Computed values

r²SCAN run on GaN, hydrogen-lithium pair (H_i–Li_Ga), total spin moment of 1 μB in the 0 charge state and 0 μB in the -1 charge state (remark: such values missed their lab check) finished: 1D effective phonon energy ħΩ, charge 0, 0/-1 CCD = 28 meV, E_rel (q = -1, from the q = 0 geometry) = 0.23 eV, Huang–Rhys factor S for relaxation in charge state -1 from the geometry of charge state 0 = 3.7, 1D effective phonon energy ħΩ, charge -1, 0/-1 CCD = 39 meV, PL FWHM (0 K, electron capture, initial charge 0) = 0.31 eV
binary-encounter-Bethe (BEB) theory on Hartree-Fock orbitals with an ωB97M-V threshold run on gaseous HfCl4(NHMe2), name: tetrachloro(dimethylamine)hafnium (remark: not checked against measurements; Hartree-Fock's electronic state may differ from DFT's) finished: Maxwell-averaged electron ionisation rate coefficient ⟨σv⟩ at T_e = 2 eV = 3.3e-16 m³/s, Maxwell-averaged electron ionisation rate coefficient ⟨σv⟩ at T_e = 3 eV = 3.5e-15 m³/s, Maxwell-averaged electron ionisation rate coefficient ⟨σv⟩ at T_e = 5 eV = 2.7e-14 m³/s, Maxwell-averaged electron ionisation rate coefficient ⟨σv⟩ at T_e = 10 eV = 1.5e-13 m³/s
r²SCAN run on Ti self-diffusion in bulk hcp Ti (remark: this method missed its lab check) finished: migration barrier of the Ti self-interstitial = 0.36 eV
HSE06 + transition-state theory with a kT/h prefactor run on silicon dangling bond with back bonds to two oxygen atoms and one silicon atom near the interface of SiO2 with Si0.75Ge0.25(110) strained to match the silicon lattice, 1.4 Å into the amorphous SiO2 from interface 1, total charge 0, reaction: Si-H + HF → Si-F + H2 (remark: one path at one site in one model; not checked against measurements) finished: log10(k_f/s⁻¹) with zero-point energy correction at 125 °C = -5.0, log10(k_f/s⁻¹) with zero-point energy correction at 400 °C = 2.6
r2SCAN + Boltzmann transport with a constant mean free path run on ThCr2Si2-type LaIr2Si2, structure optimized with r2SCAN (remark: this method missed its lab check; so anisotropic that a polycrystal's value can lie far from the mean) finished: low-field Hall coefficient R_0 for H ∥ a at T = 295 K = 4.27 ×10⁻¹⁰ m³/C, weak-field ordinary Hall constant at 295 K for a c-axis field (positive if hole-like) = 0.311 ×10⁻¹⁰ m³/C, direction-averaged ordinary low-field Hall coefficient R_H at 295 K (negative for electrons) = 2.95 ×10⁻¹⁰ m³/C
r2SCAN+rVV10 run on β-Si3N4(0001) with mixed NH2 (6.0 per nm²) and NH (6.0 per nm²) termination, reaction N-H* + Hf(OtBu)4 → N-Hf(OtBu)3* + tBuOH (first ligand exchange), surface cell area 1.50 nm² (remark: this method missed its lab check on barriers) finished: activation barrier relative to the adsorbed state = 0.84 eV, ΔE‡ measured from the infinitely separated reactants = -0.12 eV, reverse reaction barrier relative to the adsorbed product state = 0.37 eV, overall reaction barrier, maximum energy rise from any state to a subsequent state, including product desorption = 0.87 eV
RPBE//r2SCAN+rVV10 run on hydroxylated m-HfO2(001) with 7.6 bridging OH groups per nm², reaction O-H* + (O)2Hf(NEtMe)2* → (O)3Hf(NEtMe)* + HNEtMe (later ligand exchange; following O-H* + Hf(NEtMe)4 → O-Hf(NEtMe)3* + HNEtMe and then O-H* + O-Hf(NEtMe)3* → (O)2Hf(NEtMe)2* + HNEtMe; the grafted Hf is bonded to three O of the surface), surface cell area 1.06 nm² (remark: r2SCAN+rVV10 missed its lab check on barriers; may be largely strain) finished: E_a = 0.12 eV, reverse reaction barrier relative to the adsorbed product state = 1.36 eV, overall reaction barrier, maximum energy rise from any state to a subsequent state, including product desorption = 0.12 eV
r2SCAN+rVV10 run on OH-terminated α-Al2O3(0001) with 15.3 bridging OH nm⁻², band of the antisymmetric deformation of CH3 bonded to N (mixed with the antisymmetric deformation of CH3 bonded to Si; 4 modes per cell) at the reacting site after the step O-H* + SiMe2(NMe2)2 → O-SiMe2(NMe2)* + HNMe2, 1.4 nm² supercell (remark: not checked against measurements; the product may have lower forms) finished: infrared band strength per cell for out-of-plane polarisation = 13 km/mol
PBEsol + dilute-defect thermodynamics with r2SCAN vibrations run on Al6Re (space group Cmcm, no. 63), missing aluminum atom, Wyckoff position of multiplicity 8, site symmetry m.. (remark: the same calculation in r2SCAN missed its lab check on diffusion in compounds) finished: base-10 logarithm of the equilibrium number of defects per lattice site at 400 °C in the stoichiometric compound = -9.6, lg c_d at thermal equilibrium, 400 °C, +0.2 at.% Al off stoichiometry, c_d per lattice site = -10.7, lg c_d at thermal equilibrium, 400 °C, +0.2 at.% Re off stoichiometry, c_d per lattice site = -8.3
r²SCAN run on TiN (space group Fm-3m, no. 225), manganese diffusing by the vacancy mechanism, substituting for N, as a complex with a vacant N site (remark: not checked against measurements; activation energies built on it missed their lab check) finished: E_m (3D) = 2.56 eV, highest saddle-point energy for solute jumps, relative to the most stable solute–vacancy pair = 0.35 eV
r2SCAN+rVV10 run on H-terminated Ge(110) (one H per surface Ge atom), etch step (*Ge)(*GeH)2GeF + H2O(g) → (*Ge)(*GeH)GeF(OH) + *GeH2 (H2O breaking the Ge-Ge chain bond), 1.36 nm² supercell finished: Ge-O distance at the transition state (a bond that the reaction forms) = 1.91 Å, Ge-H distance at the transition state (a bond that the reaction forms) = 1.78 Å, oxygen–hydrogen separation in the transition state for the bond that breaks = 1.22 Å, scissile Ge–Ge bond length in the transition-state geometry = 3.35 Å, lower bound for the imaginary wavenumber at the transition state = 829 cm^-1
scalar-relativistic ωB97M-V run on isolated Be⁰–Mo⁰ atom pair, vs. E_cm, classical scattering on the repulsive part of V(r), lowest state found (remark: not checked against measurements) finished: cross section for momentum transfer at an energy of 100 eV = 2.20 Å², cross section for momentum transfer at an energy of 300 eV = 1.20 Å², cross section for momentum transfer at an energy of 1000 eV = 0.532 Å², cross section for momentum transfer at an energy of 3000 eV = 0.216 Å²
PBEsol run on Cu (space group Fm-3m, no. 225), ledge along [011] on the (100)-oriented surface, no reconstruction, monolayer-high, from the (5 -1 1) vicinal surface with 6.3 Å wide terraces (remark: the same calculation in r2SCAN+rVV10 missed its lab check) finished: step formation energy E_step per unit cell along the step = 173 meV, ledge energy per unit length = 68.5 meV/Å
binary-encounter-Bethe (BEB) theory on Hartree-Fock orbitals with an ωB97M-V threshold run on gaseous TaClBr, name: bromochlorotantalum (remark: not checked against measurements; Hartree-Fock's electronic state may differ from DFT's; a ground state's spin is unsure) finished: Maxwell-averaged electron ionisation rate coefficient ⟨σv⟩ at T_e = 2 eV = 8.2e-16 m³/s, Maxwell-averaged electron ionisation rate coefficient ⟨σv⟩ at T_e = 3 eV = 5e-15 m³/s, Maxwell-averaged electron ionisation rate coefficient ⟨σv⟩ at T_e = 5 eV = 2.6e-14 m³/s, Maxwell-averaged electron ionisation rate coefficient ⟨σv⟩ at T_e = 10 eV = 1.1e-13 m³/s
DD-RSH-CAM run on InSb, chromium-on-indium substitution (remark: this method missed its lab check) finished: most positive stable charge state = 0.00 e, lowest value of q among the stable charge states = -1 e
LAK on r2SCAN geometries run on amorphous multicomponent oxide with In, Ga and Zn cations in a mole ratio of 5:1:3, Zn atom (bonded to 5 O; 3.13 Å from the defect) at interstitial H (charge -1; as H on metal; nearest metals Zn at 1.7 Å, In at 1.9 Å, In at 2.9 Å, Zn at 3.1 Å and In at 3.5 Å) (remark: such values missed their lab check; a learned potential made the glass; usually not the lowest form at this charge; includes a lasting rearrangement of the glass) finished: ⁶⁷Zn quadrupole coupling C_Q (eQV_zz/h) = 25.6 MHz
r2SCAN+rVV10 run on wurtzite Al0.667Sc0.333N, 180° domain wall, (21-30) wall plane, an IDB* broken by a kink at every 2.5 cells, which steps forward by shifting these kinks along, for one random draw of 216 sites with no configurational averaging finished: ⟨d(Al)⟩ in the domain interior = 1.912 Å, ⟨d(Sc)⟩ in the domain interior = 2.073 Å, ⟨d(Al)⟩ at the DW = 1.913 Å, ⟨d(Sc)⟩ at the DW = 2.075 Å
r2SCAN+rVV10 run on α-cristobalite SiO2(101) surface with 2.4 OSi(CH3)3 and 2.4 OH groups per nm², O atom (in C5H8O2; bonded to H and C; donating an H bond to O) of reacted acetylacetone (enol) (turned into C6H11O2 (with CH3 from the slab, on Si)), surface concentration Γ = 0.61 nm⁻² (remark: one of several forms of this termination; other products may be lower) finished: oxygen–hydrogen bond length = 0.98 Å, oxygen–carbon bond length = 1.36 Å, length of the hydrogen bond donated to oxygen, measured between H and the acceptor = 1.80 Å, height relative to the topmost heavy atom of the surface before adsorption = -2.5 Å
r2SCAN+rVV10 run on short-circuited Pt(001)/PbTiO3(001)/Pt(001) capacitor with a tetragonal P4mm film, 25 cation planes thick, ending in TiO2, fcc Pt strained to fit the film, abrupt single-domain model, planes counted from the interface that the polarization points away from (remark: not checked against measurements) finished: N(E_F) in cation plane 7 = 1.7e-06 per eV per cation, N(E_F) in cation plane 8 = 8.1e-08 per eV per cation, N(E_F) in cation plane 9 = 9.5e-08 per eV per cation, N(E_F) in cation plane 10 = 4.5e-09 per eV per cation, N(E_F) in cation plane 11 = 1.1e-08 per eV per cation, N(E_F) in cation plane 12 = 4.5e-10 per eV per cation
r2SCAN-D4//PBE0-D3(BJ) run on gas-phase reaction In(OtBu)3 → In(OH)(OtBu)2 + Me2C=CH2 (remark: not checked against measurements) finished: reaction enthalpy at 298 K = 69.5 kJ/mol
DD-RSH-CAM run on wurtzite CdSe (space group P63mc), Si on Se's site (remark: spin-orbit coupling matters here, and is left out) finished: (4+/2+) charge transition level above the VBM = 0.67 eV, (4+/2+) charge transition level below the CBM = 1.43 eV, (2+/0) charge transition level above the VBM = 1.10 eV, (2+/0) charge transition level below the CBM = 1.01 eV, (0/-) charge transition level above the VBM = 1.48 eV, (0/-) charge transition level below the CBM = 0.62 eV
scalar-relativistic r2SCAN run on isolated Ni⁰–Ru⁰ atom pair, lowest-energy state found, with respect to the isolated atoms (remark: not checked against measurements) finished: interaction potential at an internuclear distance of 0.3 Å = 7886.1 eV, interaction potential at an internuclear distance of 0.35 Å = 5297.6 eV, interaction potential at an internuclear distance of 0.4 Å = 3670.8 eV, interaction potential at an internuclear distance of 0.45 Å = 2618.8 eV, interaction potential at an internuclear distance of 0.5 Å = 1922.4 eV, interaction potential at an internuclear distance of 0.6 Å = 1021.9 eV
RPBE//PBE0-D3(BJ) run on gas-phase reaction SiH2(CH3)2 → SiH2CH3 + CH3 (remark: not checked against measurements) finished: reaction enthalpy at 298 K = 334.7 kJ/mol
r2SCAN-D4//ωB97X-D3(BJ) run on the gas-phase dissociative ionization e⁻ + SeF4 → SeF3⁺ + F + 2 e⁻ (remark: not checked against measurements) finished: 0 K thermochemical threshold energy = 12.75 eV